Computed values

Within scalar-relativistic r2SCAN, an isolated system of one neutral palladium atom and one neutral iodine atom (state: lowest found, ratio: interaction energy / unscreened nuclear repulsion energy) (remark: not checked against measurements) is found to have an interatomic screening function at 1.4 Å separation of 0.00177, an interatomic screening function at 1.5 Å separation of 0.00118, an interatomic screening function at 1.6 Å separation of 0.000757, an interatomic screening function at 1.8 Å separation of 0.000249, an interatomic screening function at 2 Å separation of -3.65e-06 and an interatomic screening function at 2.2 Å separation of -0.000122. Within DFT-LDA, HfO2, orthorhombic, space group Pbcn (No. 60) (epitaxial constraint: polar phase (001), biaxial strain +1%, orientation chosen by lowest energy for this phase) (remark: not checked against measurements) is found to have a smallest pseudocubic lattice constant of 5.027 Å, a median of the three pseudocubic lattice parameters of 5.234 Å and a longest pseudocubic lattice parameter of 5.514 Å. Within RPBE on rescaled rev-vdW-DF2 geometries, H migration at Cu(111) (toward the bulk) (15.8 at./nm² of adsorbed H (8 per simulation cell), weakest-bound atom migrating from the shallower (≤ 2.15 Å) to the deeper (2.15–4.3 Å) subsurface region, most stable site in each, others as surface spectators) (remark: not checked against measurements; metastable, as a structure with another adatom moved lies lower; the saddle leads to a state with another adatom moved) is found to have an overall barrier height excluding zero-point energy of 0.22 eV. a free-standing (0001) film of 6 cation layers cut from wurtzite (P63mc) GaN (2×2 cell, with 3 × (Cl⁻ added on the positive face and H⁺ added on the negative face) per 35 Å² cell) was studied in r2SCAN+rVV10 (remark: not checked against measurements), where its γ_surf (mean of both faces, relative to the crystal and free HCl at 0 K) equals 0.01 J/m², its energy relative to bulk wurtzite (P63mc) and isolated HCl at 0 K equals 2.1 meV per cation and its E_ads per charge pair put on the faces of the bare film by taking up HCl (negative if favourable) equals -5.109 eV. An In atom (bonded to 4 O and 1 H; to 5 O without the defect; 1.91 Å from the defect) at an O vacancy holding one H (charge +1; as H on metal; the missing O was bonded to 1 In and 3 Zn; nearest metals In at 2.0 Å, Zn at 2.1 Å, Zn at 2.2 Å, Zn at 2.7 Å and Zn at 3.2 Å) in amorphous 3:1:1 indium-gallium-zinc oxide was studied in LAK on r2SCAN geometries (remark: such values missed their lab check, which had only other elements; a learned potential made the glass), where its C_Q (e²qQ/h) of ¹¹⁵In equals 82 MHz. An O atom (bonded to 3 Zn; 2.98 Å from the defect) at an O vacancy (charge 0; the missing O was bonded to 1 In, 1 Ga and 1 Zn; nearest metals Ga at 1.5 Å, Zn at 1.7 Å, In at 2.3 Å, Zn at 3.0 Å and Zn at 3.2 Å) in a-InGaZnO4 (low density, 5.24 g/cc) was studied in HSE06 on r2SCAN geometries (remark: such values missed their lab check; a learned potential made the glass; the structure isn't a minimum in HSE06; the sign means little, as η is near 1), where its oxygen-17 quadrupolar coupling C_Q equals 3.32 MHz. gaseous CHF2OCH3 (name: difluoromethyl methyl ether) was studied in r2SCAN-D4//ωB97X-D3(BJ) (remark: not checked against measurements; the ion is at best metastable), where its AEA to a weakly bound anionic complex of fragments equals 0.23 eV and its VDE of the anion (dissociated into weakly bound fragments) equals 4.02 eV. Within r2SCAN meta-GGA, the V_Al–B complex in tetragonal copper dialuminide (space group I4/mcm, no. 140) (B coordination: 4 Al + 4 Cu) is found to have a minimum B-Al distance of 2.20 Å, a minimum B-Cu distance of 2.37 Å and a distance from B to the nearest ideal Al lattice site (vacant) of 1.25 Å. rutile TiO2 with 4 Al for Ti and 4 Sb for Ti in 8 formula units (lowest arrangement found, stress-free, space group P-421m, the ideal rutile cell's axes a ≤ b) was studied in DFT-LDA (remark: not checked against measurements), where its lattice parameter along the a axis equals 4.511 Å, its b-axis lattice constant equals 4.511 Å, its unit cell parameter c equals 2.974 Å and its V/Z equals 30.26 Å^3. An O vacancy (charge +1; the missing O was bonded to 1 In and 2 Ga; nearest metals Ga at 1.5 Å, Ga at 2.5 Å, In at 2.6 Å, In at 3.4 Å and Ga at 3.6 Å) in amorphous In-Ga-O with In:Ga = 1:5 was studied in r2SCAN meta-GGA (remark: not checked against measurements; a learned potential made the glass; this form is never the stable one in HSE06), where its standard deviation of the full EPR spectrum due to In, Ga and H hyperfine splittings equals 132.8 mT, its standard deviation of the full EPR spectrum due to In, Ga and H hyperfine splittings excluding the largest-contributing nucleus equals 20.1 mT and its spin-density participation ratio normalised to a cell of about 180 atoms equals 0.023. Within rev-vdW-DF2, Al(N(CH3)2)3Br(ad) → Al(N(CH3)2)3(ad) + Br(ad) on Al3Ti(110) (Al-terminated) is found to have an Al-Br separation at the saddle point for the dissociating bond of 3.15 Å, a magnitude of the imaginary vibrational wavenumber at the saddle point, slab kept rigid of 59 cm⁻¹, a net Bader charge on the adsorbate in the activated complex of -1.23 e and a zero-point energy correction to the forward activation energy of -0.05 eV. the gas-phase reaction GaCl2(OH) → GaCl2 + OH was studied in CCSD(T)//PBE0-D3(BJ) (remark: not checked against measurements), where its bond-breaking enthalpy at 298 K equals 423.1 kJ/mol. Within transition-state theory on optB88-vdW//r2SCAN+rVV10, the reaction [C2H3O2]* + MoF6 → F* + [C2H3O2]MoF5 at a full inhibitor layer of acetic acid (bound by AcOH + OH* → C2H3O2* + H2O; 3.4 per nm²), less one molecule per cell, on amorphous SiO2 with 4.1×10¹⁴ OH/cm² (1.45 nm² periodic slab, gas held at 10 Pa) (remark: not checked against measurements; one patch of a glass that a learned potential made; the slab has a lower form; with estimated vibrations) is found to have an Arrhenius activation energy of the gaseous product's desorption step, 400 °C of 1.09 eV and a common logarithm of k_des in s⁻¹ for the volatile product at 400 °C of 10.9. the reaction MoO(NH)Cl* → MoONCl* + H* on Mo/N-terminated β-Mo2N(001) was studied in RPBE//rev-vdW-DF2 (remark: this method puts whole depositions too far uphill), where its energy of reaction with all species adsorbed separately equals -0.25 eV. Within transition-state theory on rev-vdW-DF2//r2SCAN+rVV10 (no better than guessing on published processes), the initial uptake of bis(ethylcyclopentadienyl)ruthenium after the inhibitor 3-hexyne (100 Pa; a layer with a one-molecule gap in each cell wherever it stays) on clean TiN(100) vs. amorphous Si3N4 (4.3 NH2/nm², 4.3 NH/nm²) (at 10 Pa precursor) (remark: this method missed its lab check on sticking probabilities; first steps on ideal surfaces, not a film's selectivity; one patch of a glass that a learned potential made; the limits are for a further step that takes 1 s or no time; the slab has a lower form; this approach missed its lab check on selectivity; uptake on Si3N4 is rough; uptake on TiN(100) is rough) is found to have a lower end of the estimated range of log10 of the TiN(100) versus Si3N4 uptake-rate ratio at 150 °C of 14.8, a lower end of the estimated range of log10 of the TiN(100) versus Si3N4 uptake-rate ratio at 250 °C of 12.1, an upper limit of the common logarithm of the ratio of the uptake rate on the (100) surface of TiN to that on Si3N4 at 150 °C of 18.7 and an upper limit of the common logarithm of the ratio of the uptake rate on the (100) surface of TiN to that on Si3N4 at 250 °C of 15.2. Within HSE06 on r2SCAN geometries, an In atom (neighbours O at 2.06, 2.22, 2.26, 2.33, 2.52 and 2.55 Å; nearest metal Zn at 2.77 Å; 2.78 Å from the defect) with the most spin in its sphere at an O vacancy (charge +1; the missing O was bonded to 2 In and 2 Zn; nearest metals Zn at 1.7 Å, In at 2.3 Å, In at 2.8 Å, Zn at 3.1 Å and Ga at 3.1 Å) in amorphous 1:1:2 indium-gallium-zinc oxide (remark: a learned potential made the glass; it may ionize in a larger cell; this form is never the stable one in HSE06) is found to have a s-projected atomic spin population (PAW sphere) of 0.103 electrons, an atomic p spin population (PAW sphere) of 0.044 electrons and a d-projected spin population within the atomic PAW sphere of 0.005 electrons.